Computed values

[rev-vdW-DF2] Ru(chd) adsorbed on Al-terminated RuAl(100) precovered with 9.3 Al per nm², 1.07 nm² cell, chd: 1,3-cyclohexadiene: shortest Ru–Al bond length between adsorbate and surface = 2.43 Å, largest Ru-C bond length inside the adsorbate = 2.28 Å, maximum C–C bond distance in the adsorbate = 1.54 Å